Computed values

We ran ωB97X-D3(BJ) on gaseous YCl3(AsH3)⁺ (doublet, cation of: (arsine)trichloroyttrium) and found that its zero point energy (ZPE) is 0.784 eV, its lowest harmonic wavenumber ν̃_min is 51 cm^-1 and its highest ν_harm is 2398 cm^-1.
We ran ωB97X-D3(BJ) on gaseous GaH2(OSiMe3)⁻ (doublet, anion of: dihydrido(trimethylsiloxo)gallium) and found that its zero point energy (ZPE) is 3.458 eV.
When gaseous ZrOF⁻ (singlet, anion of: fluorooxozirconium) is calculated with ωB97X-D3(BJ), the zero point energy (ZPE) is 0.106 eV.
When gaseous Si(vinyl)Cl⁻ (doublet, anion of: chloro(vinyl)silicon) is calculated with ωB97X-D3(BJ), the zero point energy (ZPE) is 1.155 eV, the lowest harmonic wavenumber ν̃_min is 167 cm^-1 and the highest ν_harm is 3202 cm^-1.
We ran ωB97X-D3(BJ) on gaseous BCpCl2 (name: dichloro(cyclopentadienyl)borane) and found that its zero point energy (ZPE) is 2.477 eV.
We ran ωB97X-D3(BJ) on gaseous CHCl2Br⁺ (doublet, cation of: bromodichloromethane) and found that its zero point energy (ZPE) is 0.527 eV, its lowest harmonic wavenumber ν̃_min is 205 cm^-1 and its highest ν_harm is 3204 cm^-1.
When gaseous Cu(nacnac)(CO)⁻ (doublet, anion of: carbonyl(N,N'-dimethyl-2,4-pentanediiminato)copper) is calculated with ωB97X-D3(BJ) (remark: more diffuse functions might bind the anion more; the ion is at best metastable), the zero point energy (ZPE) is 5.430 eV.
We ran ωB97X-D3(BJ) on gaseous MoCl5(NCO)⁺ (doublet, rearranged, cation of: pentachloro(isocyanato)molybdenum) and found that its zero point energy (ZPE) is 0.555 eV.
We ran ωB97X-D3(BJ) on gaseous SiMeEt⁻ (doublet, anion of: ethyl(methyl)silicon) and found that its zero point energy (ZPE) is 2.718 eV.
When gaseous SFCl⁺ (doublet, cation of: chlorofluorosulfur) is calculated with ωB97X-D3(BJ), the zero point energy (ZPE) is 0.122 eV.
We ran ωB97X-D3(BJ) on gaseous Sn(acac)2 (name: bis(acetylacetonato)tin) and found that its zero point energy (ZPE) is 6.157 eV.
We ran ωB97X-D3(BJ) on gaseous SnEt3Cl⁻ (doublet, anion of: chlorotriethyltin) and found that its zero point energy (ZPE) is 5.295 eV.